Calculated properties

Calculations on ScZnInO4 [R3m] (+1.5% biaxial strain in the (11-20) plane) with DFT-PBEsol yield a strain energy of 3.479 meV per atom and a mean in-plane stress (negative in compression) of 3.126 GPa. With MACE-MPA-0 (machine-learned potential), we obtain for CoPt3Ge4 [Pm] a modulus of rigidity (Hill average) of 53.64 GPa and a Hill-averaged Young's modulus of 143.8 GPa. Calculations on Pb3ZrTi2O9 [Pm] with DFT-PBEsol yield a shortest O–neighbor distance in the first coordination shell of 1.758 Å and a longest center-to-vertex distance in the O coordination polyhedron of 2.222 Å. With WC, we obtain for ordered Hf0.5Zr0.5N [P4/mmm] ((001)-plane biaxial strain: -3%, cell clamped out of plane) a N(E) within ~0.2 eV of EF of 0.288 states/eV per atom and an average Fermi velocity of 10.53 10⁵ m/s. With SevenNet-l3i5 (machine-learned potential), we obtain for Ta2NbC3 [P3] a modulus of rigidity (Hill average) of 77.25 GPa, a Hill-averaged Young's modulus of 209.9 GPa, an elastic stiffness c11 of 265.8 GPa, an elastic stiffness c12 of 191.2 GPa, an elastic stiffness c13 of 214.4 GPa and an elastic stiffness c33 of 638.5 GPa. With r2SCAN+rVV10, we obtain for VN [P6_3/mmc] a N(E) within ~0.2 eV of EF of 0.348 states/eV per atom. Calculations on rock-salt CsCl with DFT-r2SCAN yield a ΔHf of -2.2 eV/atom. When CsCl (Pm-3m) is measured, the formation enthalpy is -442.8 kJ/mol, or -2.295 eV/atom (298 K). With DFT-PBEsol, we obtain for ordered Ga1.5Al0.5BN3 [Cm] (pressure: 8 GPa) a theoretical Eg^dir of 2.977 eV. With DFT-PBEsol, we obtain for Pb3SnRu2O9 [P4/mmm] (+4.5% biaxial strain in the (001) plane) a N(E) within ~0.4 eV of EF of 0.526 states/eV per atom, a strain energy of 48.08 meV per atom and a mean in-plane stress (negative in compression) of 8.039 GPa. Calculations on ordered AlSe0.5S0.5 [P-6m2] (fixed Ga2SeS cell) with DFT-HSE06 yield a theoretical Eg^dir of 2.968 eV. Calculations on Zn2HgSn [Cm] with DFT-PBEsol yield a Zn-site bond length averaged over the 12 nearest neighbours of 3.016 Å. Calculations on Gd3SnC [Pm-3m] with SevenNet-0 (machine-learned potential) yield a ΔHf of -0.7 eV/atom.